Within transition-state theory on r²SCAN+rVV10, tricarbonyl(trimethylenemethane)ruthenium adsorbed on a full inhibitor layer of butanethiol (bound by BuSH + OH* → C4H9S* + H2O; 3.1 per nm²), less one molecule per cell, on OH-terminated amorphous Ta2O5 (4.7 OH nm⁻²) (1.27 nm² cell) (remark: not checked against measurements; one patch of a glass that a learned potential made; the slab has a lower form; with estimated vibrations) is found to have a molecular desorption activation energy from the local Arrhenius slope at 250 °C of 0.86 eV, a log10 of the prefactor of molecular desorption in s⁻¹ at 250 °C of 17.6, a log10 of the first-order rate constant for molecular desorption in s⁻¹ at 150 °C of 7.2, a log10 of the first-order rate constant for molecular desorption in s⁻¹ at 250 °C of 9.2 and a log10 of the first-order rate constant for molecular desorption in s⁻¹ at 350 °C of 10.6.
Within r²SCAN+rVV10, 1,2-ethanedithiol adsorbed on methylated amorphous SiO2 (a model of SiOCH), with 2.8 Si-CH3 and 1.4 OH per nm² (1.45 nm² cell) (remark: one patch of a glass that a learned potential made; the slab may have a lower form) is found to have a shortest sulfur–hydrogen distance, from the molecule to the surface of 2.28 angstrom and a Bader charge of the adsorbate of 0.07 e.
the aqueous cleavage of the Si-O bond of SiF3-OSiF3 (a cluster model of SiO2) by HF2⁻ (3 further explicit waters, etchant at 1 mol/L, associative path) was studied in r²SCAN-D4/SMD//B3LYP-D4 (remark: this method missed its lab check), where its Gibbs energy of the fourth transition state relative to the separated reactants (Si-F forms and H transfer, 25 °C) equals -36.7 kJ/mol, its relative Gibbs energy of intermediate 4 (adduct, 25 °C, separated reactants taken as zero) equals -65.4 kJ/mol, its Gibbs energy of the fifth transition state relative to the separated reactants (Si-O breaks and H transfer, 25 °C) equals -50.0 kJ/mol and its Gibbs energy ΔG of the post-reactive complex relative to the reactants at infinite separation (25 °C) equals -72.9 kJ/mol.
Within HISS, the O-site Cl dopant in low-density a-InGaZnO4 (4.75 g/cc) (Fermi level at the conduction band minimum, against ½Cl2 and ½O2) (remark: a learned potential made the glass; not checked against measurements) is found to have a formation energy standard deviation among defect sites, charge +1 of 0.44 eV.
the Ru(C6H6)(CHD)/O2/NH3 thermal ALD process for Ru on Ru(0001) (doses: 10 Pa for 2 s then 100 Pa for 10 s then 100 Pa for 10 s, with 5 s purges, chd: 1,3-cyclohexadiene) was studied in a mean-field microkinetic model on optB88-vdW//rev-vdW-DF2 (worse than guessing on published processes) (remark: this model missed its lab check; depends on steps whose barriers are unknown; the model has no sink for the precursor's carbon, so any that stays limits growth; no growth of Ru, with solid RuO2 favoured; that may be false, as this functional puts deposition too far uphill), where its net GPC (Ru, 100 °C) equals 0.00 atoms/nm² and its net GPC (Ru, 200 °C) equals 0.00 atoms/nm².
Within harmonic transition-state theory on r²SCAN+rVV10//rev-vdW-DF2, the reaction Ni(acac)2* + H* → Ni(acac)* + Hacac* on Al/Ni-terminated NiAl(110) (Hacac: acetylacetone (enol), acac: acetylacetonate) (remark: the same calculation in rev-vdW-DF2 missed its lab check on barriers; only an estimate, as no saddle converged) is found to have a log10(kf/s⁻¹) at 200 °C, per site at unit coverages of -4.4, a log10(kf/s⁻¹) at 300 °C, per site at unit coverages of -1.4, a log10(kf/s⁻¹) at 400 °C, per site at unit coverages of 0.6 and a log10 of the reverse reaction rate per site in s⁻¹ at unit coverages and 300 °C of 6.1.
Within r²SCAN+rVV10, one H2O molecule in amorphous Si46N32C26H28 (SiCN:H, [H] = 21 at.%) (at one cell's bottleneck, in a ring of 11 Si, 5 C and 6 N atoms, centred 1.71 Å from the nearest atom of the undisturbed glass, closest contact H to H 1.60 Å, at the transition state) (remark: the glass is a bond-switching model; for the intact gas, which may also react with the glass) is found to have an ω_harm of the guest (highest mode, fixed host) of 3700 cm^-1, a 2nd largest harmonic wavenumber of the guest species with the host immobilized of 3370 cm^-1, an ω_harm of the guest (3rd highest mode, fixed host) of 1620 cm^-1, a 4th highest harmonic frequency of the guest (host atoms fixed) of 700 cm^-1, a 5th highest harmonic frequency of the guest (host atoms fixed) of 510 cm^-1 and a 6th highest harmonic frequency of the guest (host atoms fixed) of 360 cm^-1.
Within r²SCAN+rVV10, Hf(OiPr)4 adsorbed on amorphous HfO2 with 6.7 OH per nm² (coverage 0.42 per nm², intact) (remark: one small patch, and a learned potential made the glass) is found to have an adsorbate net charge from Bader analysis of 0.04 e and a vacuum energy level shift on adsorption of -0.24 eV.
The 90° partial dislocation of Shockley type in cubic ZnS [F-43m] (Burgers vector 1/6⟨112⟩, line along ⟨110⟩, glide plane (111), core structure: glide set, unreconstructed, dipole array with cores 18 Å apart) was studied in HSE06 on r²SCAN geometries (remark: the same calculation in r2SCAN missed its lab check), where its mean dislocation core energy difference from the lowest r2SCAN structure, averaged over S and Zn cores equals 0.007 eV/Å.
O_C in 4H-SiC (on the quasi-cubic site of C, net spin 1 μB at charge +1 and 0 μB at charge 0, in a metastable form at charge +1) was studied in HISS (remark: such values missed their lab check), where its luminescence band width at 0 K for capture of a hole by the defect with charge 0 equals 0.54 eV.
Within HSE06//r²SCAN+rVV10, the reaction HF(g) → HF(surface, split or whole) on AlN(10-10), with one NH2 on each top Al and one H on each top N, after adsorbing 6.5 HF per nm² (0.93 nm² cell) (remark: not checked against measurements) is found to have an integral reaction energy at this coverage, averaged from zero coverage of -1.51 eV and a mean reaction energy between 4.3 nm⁻² and this coverage of -1.45 eV.
Within r²SCAN, Y_Mg in rutile MgF2 is found to have a nearest-neighbour Y–F distance, charge state +1 of 2.14 angstrom and an Y off-site displacement, q = +1 of 0.01 angstrom.